Simulation summary

Calculations on CsKBe2Cl6 (C2/c) with r²SCAN+rVV10 shifted to the HSE06 gap yield a refractive index at long wavelengths of 1.55, an electronic permittivity of 2.41, a refractive index at 589 nm of 1.57, a birefringence at long wavelengths of 0.052, a birefringence at 589 nm of 0.055 and a Abbe number of 54. With r²SCAN+U, we obtain for AcCo4O8 (C2/m) an electron mass (along a) of 4.2 m_e and an electron mass (along b) of 9.2 m_e. Calculations on PtIn5 (P2_1/m) with r²SCAN yield an absorption of a small sphere in water (400 to 700 nm) of 9.7 μm²/μm³ and an absorption of a small sphere in water (700 to 1350 nm) of 2.2 μm²/μm³. With r²SCAN, we obtain for La2NiIr3As4 (P-4m2) a nearest neighbours (Ir–As) of 2.45 Å, a nearest neighbours (Ni–As) of 2.53 Å and a nearest neighbours (La–As) of 3.27 Å. Calculations on WZ AlAs with r²SCAN yield a quadrupole coupling size (As) of 5.79 MHz and a highest NQR line (As) of 2.89 MHz. With r²SCAN+rVV10 shifted to the HSE06 gap, we obtain for C12H12CoN10O2 (P2_1/c) a refractive index at 589 nm (at 32° from c) of 1.49, a refractive index at 589 nm (along b) of 1.89 and a refractive index at 589 nm (at 23° from a) of 1.95. With r²SCAN, we obtain for Sr3Al2Sn2 (Immm) (remark: metallic, and in good metals electrons carry most of the heat) an electronic thermal conductivity by Wiedemann Franz at 300 K of 9.3 W/(m K), a bulk over shear modulus of 1.39, a longitudinal sound speed of 4.32 km/s, a transverse sound speed of 2.62 km/s, a mean sound speed of 2.90 km/s, a Debye temperature of 272 K and a minimum lattice thermal conductivity of 0.53 W/(m K). Calculations on LaPd2Sn2 (I4/mmm) with r²SCAN yield a width of hyperbolic range of 0.00 eV and a mean interband ε2 from 800 to 2500 nm of 19. With r²SCAN, we obtain for KAm2NbO6 (C2/m) an electron density of states mass of 5.9 m_e, an effective density of conduction states at 300 K of 3.6e+20 per cm³, a distance to the next conduction band of its spin of 0.05 eV, a hole mass of 13 m_e, a hole density of states mass of 12 m_e and an effective density of valence states at 300 K of 1e+21 per cm³. With r²SCAN, we obtain for Ce2PoO2 (I4/mmm) a hole mass (in the ab plane) of 4.7 m_e and a hole mass (along c) of 2.8 m_e. With r²SCAN+U, we obtain for Li4CuP6O18 (P1) an electrons per atom (filled shells, Cu 3d) of 9.1, a band centre from the valence band top (filled shells, Cu 3d) of -3.02 eV, an electrons per atom (filled shells, P 3p) of 1.1, a band centre from the valence band top (filled shells, P 3p) of -5.64 eV, an electrons per atom (filled shells, O 2p) of 5.0 and a band centre from the valence band top (filled shells, O 2p) of -2.92 eV. With r²SCAN, we obtain for CsK2IrH6 (Fm-3m) a r2SCAN gap without the coupling of 3.91 eV. Calculations on Tm2AlSi2 (Immm) with r²SCAN yield an absorption of a small sphere in water (400 to 700 nm) of 12 μm²/μm³ and an absorption of a small sphere in water (700 to 1350 nm) of 4.9 μm²/μm³. With r²SCAN, we obtain for PaAs (Fm-3m) a unscreened plasma energy of free electrons of 2.61 eV, a lowest plasmon of 13.05 eV, a sunlight absorbed by an opaque piece of 53 %, a daylight through a 10 nm film of 56 % and a mean interband ε2 from 800 to 2500 nm of 30. Calculations on ThFe2Ge2 (I4/mmm) with HSE06 yield a computed band gap of 0.00 eV. Calculations on NdNi4B (P6/mmm) with r²SCAN yield an electrons per atom (filled shells, Nd 5d) of 2.4, a band centre from the Fermi level (filled shells, Nd 5d) of -3.01 eV, an electrons per atom (filled shells, Ni 3d) of 8.8, a band centre from the Fermi level (filled shells, Ni 3d) of -2.10 eV, an electrons per atom (filled shells, B 2p) of 2.6 and a band centre from the Fermi level (filled shells, B 2p) of -4.35 eV. With r²SCAN, we obtain for La2RhIr4B4 (Fmmm) a resistivity times mean free path along worst axis of 49.1 ×10⁻¹⁶ Ω m². Calculations on Ba2CuO2I2 (I4/mmm) with r²SCAN+rVV10 yield an electron mass (in the ab plane) of 0.66 m_e. With r²SCAN, we obtain for GdTbAg2S4 (Cmm2) a distance to the next valence band of its spin of 0.29 eV. Calculations on Ba8Sr2Ca (C2/m) with r²SCAN yield a shear modulus of 6.5 GPa, a Young's modulus of 15.8 GPa, a Poisson ratio of 0.22, a density of 3.20 g/cm³, a hydrostatic bulk modulus of 9.4 GPa and a universal anisotropy index of 1.9. Calculations on Pr3NS3 (Pnma) with r²SCAN yield a bulk modulus of 57 GPa. Calculations on La2Ni4CuP3 (P-4m2) with r²SCAN yield a reflectance (450 nm) of 43 %, a reflectance (550 nm) of 44 %, a reflectance (633 nm) of 47 % and a reflectance (650 nm) of 47 %. Calculations on Rh6Zn5In (Immm) with r²SCAN yield an interband ε2 (3 eV) of 11 and an interband ε2 (5 eV) of 4.0. Calculations on MgV4O10 (P-1) with GW (G0W0 from r²SCAN) yield a computed least direct gap of 1.63 eV, a computed band gap with spin-orbit coupling of 1.56 eV, a distance between the two spins' valence tops of 2.42 eV, a distance between the two spins' conduction bottoms of 0.44 eV, a quasiparticle weight at valence top of 0.67 and a quasiparticle weight at conduction bottom of 0.68.